compound  space group  system  functional  result
SnTe₃  No. 129  (100) surface plane, d_slab = 6.6 Å  r²SCAN  mean nearest-neighbor separation 2.954 Å; distance between the top and bottom atomic planes of the slab 4.412 Å; shortest interatomic distance 2.915 Å
Ga₂AuBa  -  film with its surfaces parallel to the (112̄0) planes, film thickness ~9 Å, plane indexed on the ordered lattice, Cd replacing the outermost Ga atoms  GGA-PBEsol  mean nearest-neighbor separation 2.790 Å; distance between the outermost atomic planes 7.228 Å; distance from a substituent to the closest unsubstituted atom of the slab 2.693 Å
Ga₂AuPt₂  No. 127  (100) surface plane, d_slab = 3.7 Å  r²SCAN  mean nearest-neighbor separation 2.589 Å; distance between the top and bottom atomic planes of the slab 2.140 Å; shortest interatomic distance 2.563 Å
WLiNa₃O₅  No. 2  (001) surface plane, d_slab = 14.1 Å  HSE  mean nearest-neighbor separation 2.005 Å; distance between the top and bottom atomic planes of the slab 13.23 Å; shortest interatomic distance 1.785 Å
BiNi  No. 63  (100) surface plane, d_slab = 9.2 Å  r²SCAN  mean nearest-neighbor separation 2.594 Å; distance between the top and bottom atomic planes of the slab 7.562 Å; shortest interatomic distance 2.452 Å
Hf2ZrTiTe8  C2/m  sheet, 2 layers  r²SCAN+D3(BJ)  mean nearest-neighbor separation 2.842 Å; distance between the outermost atomic planes 10.33 Å; mean spacing of neighbouring layers 6.744 Å
Ru₂WV₃  -  film with its surfaces parallel to the (010) planes, thickness ≈ 13 Å, indexed as {110} in the underlying cubic cell, Fe substituted for the outermost Ru  GGA-PBEsol  mean nearest-neighbor separation 2.486 Å; distance between the outermost atomic planes 10.49 Å; distance from a substituent to the closest unsubstituted atom of the slab 2.268 Å
Zn₂Cu₃Mg  -  film with its surfaces parallel to the (101̄0) planes, ≈11 Å thick, Cu → Ni substitution at the outermost Cu sites  GGA-PBEsol  mean nearest-neighbor separation 2.449 Å; distance between the outermost atomic planes 9.605 Å; distance from a substituent to the closest unsubstituted atom of the slab 2.313 Å
CoCaSb₂  No. 129  (100) surface plane, d_slab = 8.5 Å  r²SCAN  mean nearest-neighbor separation 2.713 Å; distance between the top and bottom atomic planes of the slab 7.120 Å; shortest interatomic distance 2.458 Å
SnIn₄Te₅  No. 139  (100) surface plane, d_slab = 8.8 Å  r²SCAN  mean nearest-neighbor separation 2.972 Å; distance between the top and bottom atomic planes of the slab 7.714 Å; shortest interatomic distance 2.865 Å
Al₈Au  No. 139  (110) surface plane, d_slab = 12.0 Å  GGA-PBEsol  mean nearest-neighbor separation 2.807 Å; distance between the top and bottom atomic planes of the slab 10.32 Å; shortest interatomic distance 2.786 Å
Mn₃Sc₂Ge  No. 194  (101̄0) surface plane, d_slab = 12.7 Å  GGA-PBEsol  mean nearest-neighbor separation 2.450 Å; distance between the top and bottom atomic planes of the slab 11.45 Å; shortest interatomic distance 2.016 Å
Mg4La2PtAg  Amm2  (010) surface, 6.6 Å film  r²SCAN  mean nearest-neighbor separation 2.798 Å; distance between the top and bottom atomic planes of the slab 4.485 Å; shortest interatomic distance 2.660 Å
Cu₆Ni₅  No. 12  (100) surface plane, d_slab = 12.2 Å  r²SCAN  mean nearest-neighbor separation 2.436 Å; distance between the top and bottom atomic planes of the slab 11.38 Å; shortest interatomic distance 2.374 Å
Cr₃CN  No. 63  (110) surface plane, d_slab = 10.5 Å  r²SCAN  mean nearest-neighbor separation 1.922 Å; distance between the top and bottom atomic planes of the slab 9.382 Å; shortest interatomic distance 1.833 Å
In₄AgMg₅  No. 123  (110) surface plane, d_slab = 6.9 Å  r²SCAN  mean nearest-neighbor separation 3.021 Å; distance between the top and bottom atomic planes of the slab 4.990 Å; shortest interatomic distance 2.765 Å